1. Al5Rh in I4/mcm: HSE06 hybrid DFT enthalpy of formation -0.55 eV per atom
2. KHCl2 in I4/mcm: RPA@r2SCAN enthalpy of formation -1.39 eV per atom